Simulation summary

[r2SCAN+U] spinel MnIn₂O₄: calculated density = 6.25 g/cc, signed distance to the hull of all other phases (positive above) = -6 meV/atom
[r2SCAN+rVV10] PbS [P2₁/c]: bulk elastic modulus = 39 GPa; vs measured: PbS (galena, Fm-3m): bulk modulus 62.2 GPa (single crystal, 298 K, from single-crystal elastic constants)
[G₀W₀@r2SCAN, with the vacuum from r2SCAN] LaSiO2N [C2/c], (10-1) surface: G0W0 ionization potential = 7.17 eV, electron affinity χ at the G_0W_0 level = 0.63 eV
[r2SCAN meta-GGA] orthorhombic Co₂P: shear modulus of elasticity = 87 GPa, Young's modulus (Y) = 228 GPa
[DFT (PBEsol)] Ti₅W₄Al₂B₄C₅ [P6₃/mmc]: bulk elastic modulus = 251 GPa
[r2SCAN meta-GGA] WNi₆Ge [P4/mmm]: shear modulus of elasticity = 84 GPa, Young's modulus (Y) = 224 GPa
[r2SCAN meta-GGA] Co3NiPt5 [I4mm]: average volume per atom = 13.5 A^3/atom
[r2SCAN meta-GGA] L21 Co₂ZrAl, (110) slab: workfunction = 4.13 eV
[r2SCAN+rVV10] Ba2AlSe3 [C2/m], neutral Se vacancy, Se-rich: formation enthalpy = 4.07 eV
[r2SCAN meta-GGA] MnZr₄N₅ [I4/m]: shear modulus of elasticity = 153 GPa, Young's modulus (Y) = 379 GPa
[DFT (PBEsol)] Hf₇N [P6₃/mmc], (10-10) slab: workfunction = 3.91 eV
[r2SCAN meta-GGA] Ni₂Pd₆CuAu₃Al₆ [Cm]: shear modulus of elasticity = 49 GPa, Young's modulus (Y) = 133 GPa
[r2SCAN+rVV10] Cu2CdSiS4 [Pnma], (100) surface: surface energy γ = 0.36 J/m^2
[r2SCAN meta-GGA] HfNbSi [I4/mmm]: average volume per atom = 17.7 A^3/atom
[r2SCAN+rVV10] Sr₃Nb₂O₇ [I4/mmm], (001) slab: workfunction = 2.12 eV
[r2SCANh] CuMgBeAlS₄ [Pc]: total magnetic moment per atom = 0.00 μ_B/atom